Computed values

reaction NiCl* → Ni* + Cl* on Al/Ni-terminated NiAl(110) precovered with 6.4 CH per nm², 0.94 nm² cell
functional: rev-vdW-DF2
remark: this method missed its lab check on clean surfaces' barriers; the surface itself rearranges; the layer rearranges into a lower form than its reference; the layer has a lower arrangement that the search missed; counts from the reactant's rearranged layer
activation barrier from the adsorbed reactant: 0.30 eV

gaseous TaO(NH2)2, name: diamidooxotantalum
functional: binary-encounter-Bethe (BEB) theory on Hartree-Fock orbitals with an ωB97M-V threshold
remark: not checked against measurements; Hartree-Fock's electronic state may differ from DFT's
peak total electron-impact ionization cross section: 10.9 Å²
electron energy at the peak of the ionization cross section: 80 eV

gaseous Ga(iPr), name: isopropylgallium
functional: PBE0-D3(BJ)//ωB97X-D3(BJ)
remark: not checked against measurements
adiabatic ionization energy: 6.91 eV

electron-impact ion-pair formation from gas-phase MoOBr3 giving MoOBr2⁺ and Br⁻
functional: ωB97M-V//ωB97X-D3(BJ)
remark: not checked against measurements
thermochemical threshold energy at 0 K: 8.45 eV

In-Ga-Zn oxide (amorphous, 5:1:3 metal atomic ratio), O atom (bonded to 2 In and 2 Zn; 3.01 Å from the defect) at interstitial H (charge +1; as a hydroxyl; nearest metals Zn at 2.2 Å, Ga at 2.4 Å, In at 2.5 Å, In at 2.8 Å and In at 2.9 Å)
functional: r2SCAN
remark: not checked against measurements; a learned potential made the glass; without the cell's charged background, about 0.2 eV higher per unit of positive charge; with the core hole its sign may differ
initial-state O 1s binding-energy shift (relative to its element's mean in the defect-free film): 0.43 eV
initial-state O 1s binding-energy shift (relative to the same atom without the defect): 0.03 eV

In-Ga-Zn oxide (amorphous, 1:1:2 metal atomic ratio), O atom (bonded to 2 In and 1 Ga; 3.17 Å from the defect) at an O vacancy (charge 0; the missing O was bonded to 1 In, 1 Ga and 2 Zn; nearest metals Zn at 1.8 Å, Ga at 2.1 Å, In at 2.5 Å, Zn at 2.6 Å and Zn at 2.9 Å)
functional: HSE06 on r2SCAN geometries
remark: such values missed their lab check; a learned potential made the glass
quadrupole coupling C_Q of ¹⁷O: 3.91 MHz

F-terminated β-Ga2O3(010) (11.6 F/nm²), reaction Ga(dmae)* + 2 F* → Ga vacancy + GaF2(dmae)(g) (dmae = 2-dimethylaminoethoxide) at a top Ga atom (originally bonded to 3 F and 2 O), 1.37 nm² cell
functional: r2SCAN+rVV10
remark: not checked against measurements; the surface is metastable, as it has a lower form
desorption energy of the etch product: 5.53 eV

gas-phase electron–MgClBr collision process yielding the MgBr⁺ fragment ion, a neutral Cl atom and 2 free electrons
functional: r2SCAN-D4//ωB97X-D3(BJ)
remark: not checked against measurements
thermochemical threshold energy at 0 K: 12.35 eV

gaseous toluene, C atom (bonded to 3 C), isolated molecule
functional: r2SCAN on r2SCAN+rVV10 geometries
Bader charge of C (ground state): -0.08 e
Bader charge of C (with the core hole, counting its charge): -1.22 e

the gas-phase dissociative ionization e⁻ + Rh(hfac) → Rh⁺ + hfac + 2 e⁻, hfac: hexafluoroacetylacetonato
functional: ωB97M-V//ωB97X-D3(BJ)
remark: not checked against measurements; a ground state's spin is unsure; an atom's spin-orbit lowering may be too small
thermochemical threshold energy at 0 K: 10.97 eV

(-111)-oriented monoclinic HfO2 after surface hydroxylation (2.3 × 10¹⁴ terminal and 2.3 × 10¹⁴ bridging OH groups/cm²), Cl atom (bonded to Mo) of intact adsorbed MoO2Cl2, coverage 0.76 per nm²
functional: PBEsol ΔSCF on r2SCAN+rVV10 geometries
remark: not checked against measurements
core-level Cl 2p3/2 binding-energy shift (relative to Cl bonded to Mo in gaseous MoO2Cl2): -2.50 eV

B1 MgO with 1 substitutional Be on the Mg sublattice per 16-formula-unit supercell, (111) film at +2% biaxial strain, space group Cm
functional: HSE06 on r2SCAN+rVV10 geometries
remark: not checked against measurements
calculated band gap: 6.07 eV

beta-TiCu3, r2SCAN structure, axes a < c < b
functional: r2SCAN + Boltzmann transport with a constant mean free path
remark: not checked against measurements
transverse orbital magnetoresistance Δρ/ρ (averaged over three axes, with field times mean free path at 100 T nm): 1.6 %
transverse orbital magnetoresistance Δρ/ρ (averaged over three axes, with field times mean free path at 1000 T nm): 31 %
longitudinal orbital magnetoresistance Δρ/ρ (averaged over three axes, with field times mean free path at 100 T nm): 0.93 %
longitudinal orbital magnetoresistance Δρ/ρ (averaged over three axes, with field times mean free path at 1000 T nm): 14 %

CH3O adsorbed on Mo(111), 1.2 nm² cell
functional: rev-vdW-DF2
remark: the surface itself rearranges; a forced packing, past saturation
mean formation energy per adsorbate (14.1 per nm², against CH4(g), H2O(g) and H2(g)): 0.81 eV

clean Pt(111), one impact of a neutral 14.3 eV Xe atom, incident at 45° from the normal, on a line that passes 0.97 Å from Pt at the top and 1.34 Å from Pt at the top, slab at 0 K
functional: r2SCAN molecular dynamics
remark: not checked against measurements; one trajectory, not a mean
number of the slab's bonds left broken: 0.00

clean W(110), ordered monolayer of the sulfonic acid C6H6O3S (R-SO3H → RSO3* + ½ H2, R = phenyl), 4.72 molecules per nm², 2 per cell
functional: BEEF-vdW on rev-vdW-DF2 geometries
remark: not checked against measurements
reaction energy per molecule (from the uncoated surface and the gas, negative if favourable): -2.29 eV
work function of the uncoated surface: 5.05 eV